Relaxed structures from a DFT study of O on B's site beside O on N's site in free-standing monolayer h-BN

They can include metastable forms and reference structures, such as a clean host or a free molecule. Learned potentials proposed many of the starting structures, and made any amorphous part.

A slab (B80N80O2, charge +2), relaxed in HSE06:
162
Lattice="22.4557 0 0 -11.2278 19.4472 0 0 0 16" pbc="T T F"
O -0.001 1.664 7.331
B -1.201 2.242 7.671
B 1.2 2.243 7.666
N -1.244 3.66 7.79
N 1.244 3.66 7.786
B 0 4.384 7.8
N 2.397 1.448 7.915
N 20.06 1.448 7.928
B 3.685 2.166 7.948
N 3.717 3.604 7.922
N 18.739 3.604 7.933
B -2.492 4.359 7.897
B 2.493 4.359 7.891
N -2.493 5.79 7.943
N 0 5.807 7.89
N 2.494 5.79 7.94
B -1.251 6.518 7.939
B 1.252 6.518 7.939
B 7.455 0.001 8.034
B 9.97 0.003 8.033
B 12.487 0.003 8.043
N 4.933 1.441 8.007
N 7.455 1.44 8.012
N 9.971 1.44 8.013
N 12.486 1.44 8.021
N 15.002 1.44 8.032
N 17.524 1.441 8.029
B 6.203 2.16 7.999
B 8.718 2.156 8.004
B 11.228 2.153 8.009
B 13.739 2.156 8.016
B 16.254 2.161 8.017
B 18.772 2.166 7.964
N 6.216 3.596 7.978
N 8.721 3.593 7.991
N 11.228 3.593 7.996
N 13.736 3.593 8
N 16.24 3.596 7.991
B 4.975 4.322 7.957
B 7.472 4.312 7.985
B 9.975 4.311 7.993
B 12.482 4.311 7.996
B 14.985 4.312 7.994
B 17.482 4.322 7.967
N 9.978 5.749 7.995
N 12.479 5.749 7.996
N 4.981 5.761 7.972
N 7.477 5.753 7.99
N 14.979 5.753 7.993
N 17.476 5.761 7.976
B -3.743 6.498 7.976
B 3.743 6.498 7.975
B 6.231 6.478 7.993
B 8.729 6.469 8
B 11.228 6.464 8.002
B 13.727 6.469 8
B 16.225 6.478 7.993
N -3.742 7.937 8.002
N 3.743 7.937 8.008
N 6.234 7.918 8.017
N 8.73 7.908 8.02
N 11.228 7.906 8.019
N 13.727 7.908 8.015
N 16.223 7.918 8.01
N -1.248 7.951 7.988
N 1.249 7.95 7.99
B -4.991 8.649 8.018
B 4.992 8.649 8.028
B 7.483 8.629 8.033
B 9.977 8.623 8.033
B 12.479 8.623 8.029
B 14.974 8.629 8.023
B -2.497 8.664 8.01
B 0 8.668 8.005
B 2.498 8.664 8.017
N -4.99 10.088 8.039
N -2.496 10.102 8.037
N 0 10.106 8.038
N 2.497 10.102 8.048
N 14.974 10.071 8.045
B -3.745 10.814 8.047
B -1.25 10.824 8.047
N -2.517 18.735 8.042
N 0.001 18.735 8.047
B 2.414 0.031 8.121
B 4.937 0.005 8.051
B 15.002 0.001 8.058
B 17.52 0.005 8.078
B 20.044 0.032 8.139
N 4.99 10.088 8.057
N 7.482 10.071 8.062
N 9.979 10.063 8.064
N 12.478 10.063 8.056
B -6.236 10.798 8.052
B 1.251 10.824 8.054
B 3.746 10.814 8.065
B 6.237 10.798 8.074
B 8.731 10.781 8.08
B 11.228 10.772 8.079
B 13.725 10.781 8.064
N -6.238 12.24 8.073
N 6.239 12.24 8.102
N 8.73 12.221 8.115
N 11.228 12.215 8.12
N 13.726 12.221 8.094
N -3.746 12.257 8.063
N -1.249 12.263 8.065
N 1.25 12.263 8.074
N 3.747 12.256 8.087
B 7.486 12.946 8.124
B 9.976 12.923 8.141
B 12.481 12.923 8.129
B 14.971 12.946 8.094
B -4.996 12.97 8.073
B -2.498 12.979 8.068
B 0 12.98 8.074
B 2.499 12.979 8.087
B 4.997 12.97 8.104
N -7.489 14.391 8.115
N -5.001 14.414 8.084
N -2.503 14.421 8.074
N 0.001 14.423 8.08
N 2.504 14.421 8.096
N 5.002 14.414 8.119
N 7.49 14.391 8.149
B -6.248 15.124 8.103
B -3.753 15.134 8.078
B -1.253 15.141 8.074
B 1.254 15.141 8.086
B 3.754 15.134 8.108
B 6.249 15.124 8.14
N -6.268 16.575 8.111
N -3.763 16.579 8.073
N -1.254 16.58 8.067
N 1.255 16.58 8.079
N 3.764 16.579 8.103
N 6.269 16.575 8.148
B -7.514 17.283 8.142
B -5.014 17.296 8.079
B -2.507 17.296 8.06
B 0.001 17.294 8.064
B 2.508 17.296 8.081
B 5.015 17.296 8.113
N -7.571 18.736 8.118
N -5.037 18.735 8.053
N 2.518 18.735 8.062
N 5.038 18.735 8.083
N 7.572 18.736 8.146
N 9.978 14.365 8.192
N 12.479 14.365 8.177
B 11.229 15.048 8.232
B 8.735 15.09 8.181
B 13.721 15.09 8.154
N -8.747 16.538 8.173
N 8.748 16.538 8.2
B 7.515 17.284 8.175
N 11.229 16.49 8.314
B 9.998 17.192 8.286
B 12.46 17.192 8.272
N -10.044 18.64 8.337
N 10.047 18.64 8.348
O 11.231 19.243 8.669

A slab (B80N80O2, charge -1, net moment 1 μB), relaxed in r2SCAN+rVV10:
162
Lattice="22.4948 0 0 -11.2474 19.4811 0 0 0 16" pbc="T T F"
O 0.027 1.585 7.054
N 15.009 1.44 7.233
N 17.521 1.44 7.233
N 20.045 1.443 7.217
B 18.793 2.149 7.22
B -1.207 2.177 7.184
B 13.759 2.159 7.243
B 16.273 2.155 7.224
N 13.752 3.604 7.248
N 16.256 3.604 7.214
N 18.76 3.607 7.217
B 15.007 4.322 7.237
B 17.511 4.321 7.221
N 17.501 5.772 7.241
B 9.993 -0.002 7.281
N 9.993 1.442 7.298
N 12.5 1.441 7.256
B 8.738 2.16 7.347
B 11.248 2.16 7.285
N -1.243 3.63 7.279
N 11.247 3.604 7.308
B -2.492 4.334 7.266
B 12.501 4.324 7.29
N -2.498 5.783 7.296
N 12.498 5.768 7.321
N 15 5.769 7.257
B -3.746 6.496 7.272
B -1.25 6.503 7.345
B 13.75 6.489 7.305
B 16.251 6.49 7.257
N -3.749 7.942 7.283
N -1.25 7.948 7.348
N 13.747 7.933 7.344
N 16.247 7.936 7.281
B -4.999 8.659 7.285
B -2.5 8.664 7.311
B 14.997 8.657 7.326
N -5 10.103 7.297
N -2.5 10.107 7.305
B -6.251 10.823 7.335
B -3.751 10.826 7.297
B -1.251 10.828 7.326
N -3.751 12.268 7.295
N -1.251 12.27 7.308
B -5.002 12.989 7.321
B -2.502 12.991 7.292
B 0 12.991 7.326
N -5.001 14.43 7.325
N -2.501 14.432 7.283
N -0.001 14.433 7.302
B -3.754 15.153 7.297
B -1.251 15.154 7.282
B 1.251 15.154 7.317
N -3.753 16.595 7.294
N -1.252 16.596 7.271
N 1.25 16.596 7.289
N 3.751 16.594 7.346
B -5.009 17.315 7.347
B -2.505 17.317 7.28
B 0 17.317 7.272
B 2.506 17.316 7.297
N -2.506 18.76 7.289
N -0.001 18.76 7.265
N 2.503 18.758 7.265
N 5.006 18.756 7.296
B -3.762 19.478 7.332
B 1.254 19.478 7.26
B 3.763 19.476 7.261
B 6.276 19.47 7.291
N 7.485 1.441 7.367
B 1.211 2.179 7.378
B 6.226 2.157 7.432
N 1.248 3.629 7.445
N 8.743 3.604 7.382
B 0 4.345 7.367
B 7.489 4.323 7.434
B 9.995 4.324 7.362
N 0 5.79 7.391
N 9.996 5.768 7.401
B 1.248 6.503 7.443
B 11.248 6.489 7.384
N 1.249 7.947 7.437
N 11.248 7.932 7.433
B -0.001 8.666 7.386
B 12.498 8.656 7.415
N -0.001 10.109 7.369
N 2.498 10.107 7.45
N 14.996 10.099 7.36
B 1.249 10.828 7.399
B 13.746 10.823 7.441
N -6.249 12.264 7.354
N 1.249 12.27 7.373
B 2.501 12.991 7.401
B 14.995 12.986 7.436
N 2.499 14.432 7.368
B -6.254 15.151 7.398
B 3.754 15.154 7.394
N -6.251 16.591 7.413
B 5.012 17.315 7.362
N -5.01 18.758 7.354
N 7.506 18.755 7.364
B 8.82 19.448 7.368
B -6.27 19.474 7.438
N 4.975 1.44 7.475
B 3.707 2.151 7.515
N 3.735 3.604 7.494
N 6.239 3.603 7.455
B 2.492 4.336 7.49
B 4.985 4.321 7.483
N 2.497 5.783 7.488
N 4.993 5.77 7.495
N 7.494 5.768 7.464
B 3.746 6.497 7.495
B 6.243 6.49 7.491
B 8.745 6.489 7.454
N 3.748 7.941 7.493
N 6.247 7.934 7.509
N 8.747 7.932 7.493
B 2.499 8.664 7.463
B 4.998 8.66 7.506
B 7.497 8.657 7.519
B 9.998 8.656 7.492
N 4.998 10.102 7.511
N 7.498 10.099 7.548
N 9.998 10.097 7.546
N 12.498 10.097 7.472
B 3.749 10.827 7.476
B 6.249 10.824 7.538
B 11.249 10.823 7.547
N 3.748 12.268 7.46
N 6.247 12.264 7.547
N 13.748 12.262 7.494
B 5 12.991 7.495
N -7.497 14.424 7.464
N 4.998 14.43 7.468
B 6.254 15.155 7.509
N 6.251 16.591 7.451
B -7.504 17.311 7.541
B 7.518 17.319 7.482
N 9.978 18.72 7.521
N -7.508 18.753 7.528
N 2.45 1.436 7.569
B 8.749 10.824 7.572
N 8.749 12.263 7.614
N 11.25 12.26 7.619
B 7.499 12.99 7.59
B 12.498 12.99 7.605
N 7.495 14.424 7.595
B -8.747 15.147 7.602
N 8.747 16.58 7.629
B 10.001 12.994 7.654
N 10.001 14.426 7.715
N 12.503 14.423 7.693
B 8.749 15.158 7.658
N -8.736 16.579 7.666
B 10.004 17.357 7.717
B 11.251 15.166 7.788
B -8.757 19.474 7.767
N 11.259 16.589 7.926
B -9.975 17.284 7.965
N -9.847 18.69 8.275
O -10.848 19.282 8.946

A slab (B80N80O2, charge -1, net moment 1 μB), relaxed in r2SCAN+rVV10:
162
Lattice="22.4948 0 0 -11.2474 19.4811 0 0 0 16" pbc="T T F"
O 0.024 1.587 7.054
N 20.044 1.444 7.243
B -1.209 2.177 7.201
N 12.501 1.44 7.348
N 15.009 1.44 7.326
N 17.52 1.44 7.298
B 18.792 2.149 7.272
B 13.759 2.158 7.338
B 16.273 2.155 7.31
N -1.243 3.63 7.305
N 13.753 3.603 7.345
N 16.257 3.604 7.313
N 18.76 3.607 7.285
B -2.492 4.334 7.32
B 15.008 4.321 7.339
B 17.511 4.321 7.313
N 17.502 5.771 7.345
B 3.763 19.476 7.342
B 6.275 19.47 7.338
N 7.486 1.44 7.407
N 9.994 1.44 7.37
B 1.21 2.178 7.376
B 6.226 2.156 7.447
B 8.739 2.158 7.393
B 11.249 2.159 7.363
N 1.249 3.628 7.443
N 8.743 3.603 7.408
N 11.248 3.603 7.375
B 0 4.345 7.382
B 7.49 4.322 7.434
B 9.996 4.323 7.4
B 12.502 4.322 7.37
N -2.497 5.782 7.364
N 0.001 5.789 7.415
N 7.495 5.767 7.446
N 9.997 5.767 7.419
N 12.499 5.767 7.392
N 15.001 5.768 7.362
B -3.745 6.495 7.367
B -1.249 6.502 7.398
B 8.746 6.488 7.443
B 11.249 6.488 7.42
B 13.751 6.488 7.391
B 16.253 6.488 7.367
N -3.748 7.941 7.392
N -1.249 7.946 7.417
N 13.749 7.932 7.424
N 16.249 7.934 7.396
B -4.997 8.658 7.402
B -2.499 8.662 7.409
B 0.001 8.664 7.438
B 14.999 8.655 7.424
N -4.998 10.101 7.42
N -2.499 10.106 7.416
N 0.001 10.107 7.436
B -6.248 10.821 7.445
B -3.749 10.824 7.418
B -1.249 10.827 7.423
B 1.251 10.827 7.445
N -3.748 12.266 7.417
N -1.249 12.269 7.414
N 1.25 12.269 7.434
B -5 12.987 7.435
B -2.5 12.989 7.409
B 0.001 12.99 7.415
B 2.502 12.99 7.44
N -4.998 14.428 7.432
N -2.499 14.431 7.395
N 0 14.432 7.398
N 2.5 14.431 7.422
B -3.751 15.152 7.404
B -1.25 15.153 7.387
B 1.252 15.153 7.399
B 3.754 15.153 7.43
N -3.751 16.593 7.39
N -1.25 16.595 7.371
N 1.251 16.595 7.378
N 3.752 16.593 7.4
B -5.006 17.314 7.422
B -2.503 17.315 7.374
B 0.001 17.316 7.368
B 2.506 17.315 7.376
B 5.012 17.314 7.401
N -5.008 18.756 7.41
N -2.504 18.758 7.371
N 0 18.759 7.358
N 2.503 18.758 7.354
N 5.006 18.756 7.355
N 7.505 18.754 7.382
B 8.819 19.448 7.381
B -3.761 19.477 7.393
B -1.253 19.478 7.365
B 1.255 19.478 7.352
N 4.975 1.438 7.486
B 3.707 2.15 7.512
N 3.736 3.602 7.481
N 6.239 3.602 7.451
B 2.493 4.335 7.482
B 4.986 4.32 7.468
N 2.499 5.781 7.481
N 4.994 5.768 7.472
B 1.25 6.502 7.455
B 3.747 6.495 7.479
B 6.244 6.489 7.464
N 1.251 7.946 7.457
N 3.75 7.94 7.476
N 6.248 7.933 7.474
N 8.748 7.932 7.466
N 11.248 7.931 7.452
B 2.5 8.663 7.468
B 4.999 8.659 7.478
B 7.498 8.656 7.48
B 9.998 8.655 7.478
B 12.499 8.655 7.459
N 2.5 10.106 7.462
N 4.999 10.101 7.481
N 7.499 10.098 7.501
N 9.999 10.096 7.518
N 12.499 10.096 7.503
N 14.998 10.097 7.455
B 3.751 10.825 7.47
B 6.25 10.823 7.497
B 8.75 10.824 7.529
B 11.249 10.822 7.542
B 13.748 10.821 7.5
N -6.247 12.262 7.46
N 3.75 12.267 7.464
N 6.249 12.262 7.508
N 13.749 12.26 7.544
B -7.498 12.984 7.511
B 5.002 12.989 7.481
B 7.501 12.989 7.547
N -7.494 14.422 7.529
N 4.999 14.428 7.469
B -6.251 15.149 7.479
B 6.255 15.154 7.497
N -6.248 16.589 7.479
N 6.252 16.59 7.457
B 7.518 17.318 7.482
N 9.978 18.72 7.52
B -6.27 19.473 7.468
N 2.449 1.435 7.567
N 8.75 12.262 7.567
N 11.25 12.259 7.606
B 10.001 12.993 7.62
B 12.498 12.989 7.619
N 7.497 14.423 7.56
B 13.748 15.145 7.634
B 8.75 15.156 7.627
N 8.748 16.579 7.61
B -7.503 17.31 7.579
N -7.507 18.752 7.551
N 10.002 14.425 7.683
N 12.502 14.422 7.702
N -8.736 16.578 7.689
B 10.004 17.356 7.706
B 11.25 15.166 7.775
B -8.759 19.474 7.774
N 11.257 16.588 7.917
B -9.978 17.285 7.97
N -9.851 18.69 8.278
O -10.853 19.284 8.946

A slab (B80N80O2, charge -2), relaxed in r2SCAN+rVV10:
162
Lattice="22.4948 0 0 -11.2474 19.4811 0 0 0 16" pbc="T T F"
N 9.985 18.655 6.839
B 8.85 19.391 7.046
N 20.056 1.424 7.079
N 17.525 1.435 7.203
O 0.043 1.574 7.178
B -1.195 2.149 7.206
B 16.282 2.148 7.237
B 18.812 2.129 7.17
N 16.26 3.601 7.241
N 18.767 3.596 7.239
N 12.501 1.441 7.324
N 15.01 1.439 7.276
B 13.763 2.156 7.3
N 13.753 3.604 7.305
B -2.483 4.318 7.335
B 15.013 4.319 7.285
B 17.521 4.311 7.259
N 15.002 5.768 7.317
N 17.505 5.766 7.305
B 16.257 6.486 7.321
N 16.249 7.934 7.349
B -5.001 12.99 7.344
N -4.997 14.428 7.327
N -2.498 14.428 7.335
B -3.753 15.152 7.32
N -3.748 16.593 7.316
N -1.25 16.593 7.333
B -2.505 17.315 7.326
N 7.508 18.749 7.304
N -2.504 18.759 7.347
N -0.001 18.758 7.337
N 2.502 18.757 7.347
B 1.255 19.477 7.334
B 3.767 19.473 7.324
B 6.287 19.462 7.29
N 9.994 1.441 7.38
B 8.736 2.158 7.445
B 11.248 2.159 7.364
N -1.24 3.613 7.374
N 11.248 3.605 7.393
B 12.503 4.323 7.364
N -2.495 5.773 7.397
N 12.499 5.769 7.398
B -3.741 6.487 7.359
B 13.753 6.49 7.373
N -3.747 7.937 7.379
N 13.749 7.935 7.407
B -4.996 8.657 7.362
B -2.498 8.657 7.429
B 14.999 8.659 7.384
N -4.998 10.101 7.363
N -2.499 10.102 7.415
N 14.997 10.102 7.402
B -6.25 10.827 7.376
B -3.749 10.823 7.374
N -6.249 12.267 7.37
N -3.748 12.265 7.351
N -1.25 12.265 7.418
B -7.503 13 7.421
B -2.5 12.988 7.365
N -7.498 14.434 7.417
N -0.001 14.429 7.409
B -6.254 15.156 7.37
B -1.251 15.151 7.356
B 1.25 15.152 7.435
N -6.245 16.591 7.384
N 1.248 16.593 7.39
B -5.009 17.315 7.356
B 0 17.315 7.351
B 2.505 17.314 7.398
B 5.01 17.315 7.443
B 10.007 17.379 7.355
N -5.007 18.757 7.391
N 5.005 18.755 7.355
B -3.766 19.476 7.396
B -1.255 19.478 7.352
N 7.487 1.44 7.461
N 8.743 3.604 7.497
B -0.001 4.324 7.532
B 9.995 4.324 7.465
N 9.997 5.769 7.507
B -1.249 6.49 7.487
B 11.249 6.492 7.472
N -1.25 7.94 7.494
N 11.248 7.935 7.511
B 12.499 8.662 7.476
N -0.002 10.103 7.528
N 12.498 10.103 7.509
B -1.25 10.823 7.453
B 13.746 10.833 7.464
N 1.247 12.266 7.527
N 13.747 12.27 7.484
B -0.001 12.988 7.451
N 2.495 14.429 7.507
B -8.755 15.178 7.523
B 3.751 15.154 7.523
N 3.746 16.592 7.458
N 6.243 16.591 7.513
B -7.508 17.316 7.496
B 7.517 17.32 7.457
N -7.507 18.75 7.537
B -6.28 19.468 7.494
N 4.979 1.436 7.595
B 1.214 2.153 7.56
B 6.221 2.151 7.557
N 1.245 3.617 7.645
N 6.24 3.601 7.609
B 7.487 4.32 7.574
N -0.002 5.779 7.568
N 7.495 5.768 7.614
B 1.244 6.492 7.641
B 8.745 6.49 7.579
N 1.246 7.941 7.63
N 8.748 7.935 7.613
B -0.002 8.658 7.554
B 9.998 8.662 7.58
N 2.496 10.103 7.635
N 9.999 10.102 7.611
B 1.248 10.824 7.566
B 11.249 10.836 7.578
N 3.744 12.266 7.624
N 11.249 12.271 7.608
B 2.498 12.989 7.555
B 4.998 12.992 7.638
B 10.001 13.013 7.643
B 12.496 13.012 7.572
N 4.992 14.429 7.597
N 9.999 14.439 7.643
N 12.5 14.44 7.616
B 6.251 15.159 7.595
B 8.749 15.177 7.636
N -8.743 16.602 7.572
N 8.742 16.589 7.554
N 2.457 1.426 7.73
B 3.699 2.137 7.676
N 3.735 3.6 7.684
B 2.486 4.322 7.695
B 4.98 4.314 7.665
N 2.495 5.777 7.701
N 4.993 5.767 7.69
B 3.742 6.49 7.702
B 6.241 6.487 7.666
N 3.746 7.938 7.697
N 6.246 7.934 7.683
B 2.495 8.658 7.66
B 4.996 8.658 7.693
B 7.497 8.659 7.66
N 4.996 10.101 7.686
N 7.498 10.101 7.676
B 3.747 10.825 7.653
B 6.248 10.827 7.684
B 8.75 10.833 7.655
N 6.244 12.265 7.677
N 8.748 12.269 7.668
B 7.499 12.999 7.672
N 7.491 14.429 7.655
B 11.247 15.206 7.659
N 11.248 16.622 7.692
B -9.997 17.346 7.863
B -8.776 19.438 7.859
N -9.848 18.675 8.396
O -10.798 19.263 9.161

A slab (B80N80O2), relaxed in r2SCAN+rVV10:
162
Lattice="22.4948 0 0 -11.2474 19.4811 0 0 0 16" pbc="T T F"
N 10.498 19.048 7.068
N 9.888 18.696 8.11
B 19.96 0.036 8.533
B 10.011 17.268 8.533
B 17.491 0.009 8.746
N 20.021 1.451 8.698
B 8.753 15.143 8.745
N 6.258 16.6 8.737
N 8.755 16.586 8.67
N 11.267 16.613 8.698
B 7.504 17.32 8.679
N 7.494 18.77 8.67
B 7.494 -0.002 8.829
B 9.996 0 8.82
B 12.497 0.002 8.815
B 14.996 0.004 8.8
N 9.992 1.443 8.843
N 12.496 1.444 8.837
N 15 1.446 8.817
N 17.505 1.449 8.765
B -1.221 2.187 8.784
B 11.244 2.164 8.849
B 13.747 2.166 8.836
B 16.251 2.169 8.803
B 18.76 2.171 8.756
N -1.253 3.625 8.784
N 16.247 3.61 8.823
N 18.748 3.612 8.795
B -2.502 4.341 8.785
B -0.002 4.342 8.817
B 14.996 4.33 8.842
B 17.497 4.332 8.816
N -2.501 5.781 8.796
N -0.001 5.782 8.808
N 2.496 5.771 8.832
N 14.995 5.773 8.85
N 17.496 5.774 8.825
B -3.751 6.499 8.811
B -1.251 6.501 8.796
B 1.25 6.498 8.812
B 3.746 6.491 8.833
B 16.245 6.495 8.839
N -3.749 7.941 8.813
N -1.249 7.943 8.792
N 1.251 7.94 8.796
N 3.749 7.935 8.815
N 6.246 7.932 8.84
N 16.246 7.937 8.841
B -4.999 8.66 8.824
B -2.499 8.662 8.796
B 0.002 8.662 8.786
B 2.501 8.66 8.797
B 4.998 8.656 8.819
B 7.496 8.655 8.845
B 14.996 8.658 8.848
N -4.997 10.102 8.816
N -2.497 10.104 8.788
N 0.003 10.105 8.775
N 2.502 10.103 8.783
N 5 10.1 8.804
N 7.499 10.099 8.831
N 14.997 10.1 8.841
B -6.247 10.821 8.822
B -3.747 10.824 8.795
B -1.247 10.825 8.774
B 1.253 10.825 8.772
B 3.752 10.824 8.787
B 6.25 10.821 8.811
B 8.749 10.822 8.833
B 11.248 10.821 8.845
B 13.747 10.821 8.841
N -6.245 12.263 8.807
N -3.746 12.266 8.783
N -1.246 12.268 8.766
N 1.254 12.268 8.765
N 3.753 12.268 8.777
N 6.252 12.265 8.797
N 8.752 12.267 8.815
N 11.25 12.265 8.827
N 13.749 12.264 8.825
B -7.494 12.983 8.807
B -4.995 12.985 8.789
B -2.496 12.988 8.77
B 0.004 12.989 8.762
B 2.504 12.99 8.768
B 5.003 12.989 8.781
B 7.502 12.985 8.797
B 10.004 12.989 8.804
B 12.5 12.986 8.817
N -7.492 14.424 8.789
N -4.993 14.428 8.781
N -2.495 14.431 8.768
N 0.005 14.433 8.763
N 2.505 14.433 8.766
N 5.005 14.433 8.771
N 7.503 14.428 8.776
N 10.008 14.435 8.766
N 12.502 14.43 8.795
B -8.739 15.144 8.781
B -6.242 15.147 8.787
B -3.745 15.151 8.777
B -1.246 15.153 8.768
B 1.254 15.154 8.767
B 3.754 15.155 8.768
B 6.255 15.153 8.76
B 11.26 15.161 8.756
N -8.734 16.583 8.779
N -6.241 16.589 8.798
N -3.745 16.594 8.787
N -1.246 16.596 8.778
N 1.254 16.597 8.777
N 3.755 16.599 8.772
B -9.964 17.33 8.782
B -7.488 17.308 8.81
B -4.995 17.314 8.803
B -2.497 17.317 8.791
B 0.002 17.318 8.786
B 2.503 17.319 8.783
B 5.003 17.321 8.762
N -5.001 18.757 8.825
N -2.501 18.76 8.811
N 0 18.761 8.806
N 2.501 18.762 8.801
N 5 18.764 8.778
N 2.446 1.412 8.923
N 4.976 1.435 8.877
N 7.487 1.44 8.852
O -0.019 1.544 8.931
B 3.71 2.142 8.894
B 1.204 2.169 8.905
B 6.231 2.158 8.868
B 8.739 2.162 8.856
N 1.242 3.612 8.856
N 3.731 3.591 8.879
N 6.237 3.6 8.874
N 8.74 3.604 8.87
N 11.243 3.607 8.866
N 13.746 3.608 8.851
B 2.492 4.327 8.856
B 4.984 4.316 8.869
B 7.489 4.323 8.871
B 9.992 4.326 8.872
B 12.494 4.328 8.863
N 4.991 5.763 8.853
N 7.492 5.767 8.868
N 9.993 5.769 8.876
N 12.494 5.771 8.869
B 6.242 6.487 8.854
B 8.743 6.49 8.87
B 11.244 6.491 8.873
B 13.745 6.493 8.86
N 8.745 7.933 8.862
N 11.245 7.935 8.869
N 13.746 7.936 8.859
B 9.996 8.656 8.862
B 12.496 8.657 8.861
N 9.998 10.1 8.85
N 12.497 10.1 8.853
O -9.919 18.692 8.932
N -7.498 18.75 8.85
B -8.766 19.439 8.903
B -6.254 19.475 8.851

A slab (B80N80O2), relaxed in HSE06:
162
Lattice="22.4557 0 0 -11.2278 19.4472 0 0 0 16" pbc="T T F"
N 10.469 19.009 7.024
N 9.861 18.658 8.059
B 19.922 0.033 8.5
B 9.99 17.236 8.499
N 19.987 1.447 8.674
B 18.728 2.166 8.738
B 11.24 15.136 8.737
N 8.739 16.556 8.661
N 11.246 16.586 8.673
B 7.49 17.289 8.686
N 7.48 18.737 8.661
B 17.46 0.008 8.752
N 14.974 1.444 8.837
N 17.475 1.446 8.756
B -1.219 2.184 8.781
B 16.222 2.165 8.799
N -1.251 3.619 8.803
N 16.219 3.604 8.804
N 18.716 3.605 8.78
B -2.498 4.333 8.793
B 14.969 4.323 8.825
B 17.466 4.324 8.797
N -2.497 5.771 8.822
N 14.969 5.762 8.821
N 17.465 5.764 8.809
B -3.744 6.488 8.822
B 13.721 6.481 8.833
B 16.217 6.483 8.815
N -3.743 7.927 8.841
N 13.721 7.922 8.825
N 16.217 7.923 8.821
B -4.991 8.645 8.835
B 12.474 8.641 8.832
B 14.969 8.642 8.821
N -4.989 10.084 8.847
N 9.98 10.082 8.848
N 12.475 10.082 8.82
N 14.971 10.083 8.82
B -6.236 10.802 8.835
B 11.228 10.802 8.823
B 13.723 10.802 8.815
N -6.234 12.242 8.841
N 8.737 12.246 8.836
N 11.23 12.244 8.803
N 13.725 12.243 8.808
B -7.481 12.96 8.822
B 7.489 12.962 8.849
B 9.986 12.966 8.798
B 12.478 12.964 8.796
N -7.478 14.399 8.823
N 7.49 14.404 8.816
N 9.99 14.41 8.754
N 12.48 14.406 8.78
B -8.724 15.117 8.794
B 6.244 15.127 8.825
B 8.737 15.116 8.752
N -8.719 16.554 8.804
N 6.247 16.571 8.782
B -9.946 17.299 8.782
B 4.995 17.291 8.826
N 4.991 18.731 8.817
B 9.979 0 8.948
B 12.475 0.002 8.911
B 14.97 0.004 8.85
N 9.975 1.44 8.943
N 12.475 1.442 8.898
O -0.02 1.545 8.933
B 1.201 2.166 8.943
B 11.224 2.16 8.915
B 13.723 2.162 8.862
N 1.239 3.607 8.92
N 8.725 3.598 8.946
N 11.224 3.6 8.901
N 13.722 3.602 8.85
B -0.003 4.335 8.871
B 2.487 4.32 8.948
B 9.974 4.319 8.917
B 12.472 4.321 8.869
N -0.002 5.772 8.887
N 2.491 5.762 8.947
N 7.479 5.757 8.945
N 9.976 5.759 8.902
N 12.472 5.761 8.856
B -1.249 6.49 8.862
B 1.247 6.487 8.924
B 8.727 6.478 8.916
B 11.224 6.48 8.87
N -1.247 7.929 8.883
N 1.248 7.927 8.933
N 6.235 7.918 8.941
N 8.73 7.92 8.9
N 11.226 7.921 8.855
B -2.495 8.647 8.87
B 0.001 8.647 8.915
B 2.497 8.645 8.948
B 4.99 8.641 8.946
B 7.483 8.64 8.913
B 9.978 8.641 8.867
N -2.493 10.087 8.888
N 0.003 10.087 8.928
N 2.498 10.086 8.949
N 4.992 10.083 8.936
N 7.486 10.082 8.896
B -3.741 10.805 8.874
B -1.245 10.807 8.915
B 1.251 10.807 8.942
B 3.746 10.805 8.941
B 6.239 10.803 8.909
B 8.734 10.803 8.86
N -3.739 12.245 8.888
N -1.244 12.247 8.928
N 1.252 12.247 8.945
N 3.748 12.247 8.931
N 6.241 12.244 8.89
B -4.986 12.963 8.87
B -2.491 12.965 8.916
B 0.004 12.967 8.941
B 2.5 12.967 8.937
B 4.995 12.967 8.902
N -4.985 14.402 8.885
N -2.49 14.406 8.93
N 0.005 14.408 8.946
N 2.501 14.409 8.928
N 4.997 14.409 8.879
B -6.231 15.12 8.863
B -3.738 15.124 8.917
B -1.243 15.127 8.944
B 1.252 15.128 8.937
B 3.748 15.129 8.896
N -6.23 16.56 8.889
N -3.739 16.565 8.935
N 1.252 16.569 8.933
N 3.749 16.57 8.88
B -7.475 17.277 8.872
B -4.986 17.284 8.926
B -2.493 17.286 8.95
B 0.003 17.288 8.943
B 2.499 17.289 8.903
O -9.9 18.657 8.933
N -7.484 18.716 8.921
N -4.992 18.724 8.949
N 0.001 18.729 8.938
N 2.497 18.73 8.892
B -8.751 19.404 8.943
B -6.243 19.441 8.95
N 2.44 1.409 8.975
N 4.967 1.433 8.975
N 7.474 1.438 8.968
B 3.703 2.138 8.976
B 6.219 2.154 8.974
B 8.724 2.158 8.954
N 3.724 3.584 8.975
N 6.226 3.594 8.975
B 4.975 4.309 8.974
B 7.475 4.316 8.957
N 4.982 5.753 8.967
B 3.739 6.48 8.958
B 6.231 6.476 8.952
N 3.742 7.922 8.956
N -1.244 16.567 8.951
N -2.496 18.727 8.958
B -3.746 19.445 8.96
